Calculated properties

[HISS] extra O atom at an interstitial site near the amorphous HfO2/amorphous InGaZn4O7 interface, 0.5 Å into the amorphous InGaZn4O7 from interface 1, bonded to 2 O at charge +2, bonded to 2 Hf + 1 Zn at charge -2, Fermi level at the VBM of amorphous InGaZn4O7, against O2 molecules (remark: one site in one model; includes a wider rearrangement of the stack; the defect moves or rebonds away from this site; not checked against measurements): formation energy (charge -2) = 5.44 eV
[RPBE//rev-vdW-DF2] SiHCl2 adsorbed on Si-terminated MnP-type RhSi(011) (axes b < a < c) precovered with 4.4 PF3 per nm², 1.58 nm² cell (remark: the same calculation in rev-vdW-DF2 missed its lab check on clean surfaces): formation energy (against HCl(g), SiH4(g) and H2(g)) = 0.07 eV
[rev-vdW-DF2] HfCp2Cl adsorbed on Si-terminated HfSi(210) (axes b < c < a) (remark: this method missed its lab check): formation energy (against Hf(s), CH4(g), HCl(g) and H2(g)) = 6.57 eV
[rev-vdW-DF2] CH3CH2O adsorbed on the (111) face of rhodium already covered with 1.9 cyclopentadienyl ligands per square nanometer, 1.57 nm² cell (remark: this method missed its lab check on clean surfaces): formation energy (against CH4(g), H2O(g) and H2(g)) = 1.36 eV
[optB88-vdW//rev-vdW-DF2] CH3N(CH3)CH2CH2N adsorbed on Co/Si-terminated CoSi2(110) (remark: the same calculation in rev-vdW-DF2 missed its lab check): formation energy (against CH4(g), NH3(g) and H2(g)) = 2.16 eV
[HSE06] interstitial H near the interface of nitrided SiO2 on Si(110), 5.1 Å into the amorphous SiO2 from interface 2, bonded to 1 O at charge +1, bonded to 1 Si at charge -1, Fermi level at the VBM of Si, against H2 molecules (remark: one site in one model; its depth differs with its charge; not checked against measurements): formation energy (charge +1) = 0.57 eV, formation energy (charge -1) = 2.14 eV
[optB88-vdW//rev-vdW-DF2] CH3CHCHC on the (001) face of Al/Cu-terminated η2-CuAl in the b < c < a setting (remark: the same calculation in rev-vdW-DF2 missed its lab check): formation energy (against CH4(g) and H2(g)) = 4.25 eV
[optB88-vdW//rev-vdW-DF2] NiH(tmeda)Cl adsorbed on Al-terminated NiAl(100), tmeda: tetramethylethylenediamine (remark: the same calculation in rev-vdW-DF2 missed its lab check): formation energy (against Ni(s), CH4(g), NH3(g), HCl(g) and H2(g)) = 0.75 eV